With GGA-PBEsol, we obtain for LaYTa2O8 in C2 a mean electron mass of 1.34 electron masses.

With PBE+D3, we obtain for a two-dimensional (2D) nanosheet of InTe in P63/mmc (layer count 3) (remark: doubtful) a mean electron mass of 0.12 electron masses.